Computed values

MnFeCo [Fmm2] / DFT (PBEsol) (remark: doubtful) / energy of formation 0.10 eV per atom
InGaAlN3 [P3m1], (11-20) face, 4.9 Å slab / vdW-DF2 / ionization potential 5.38 eV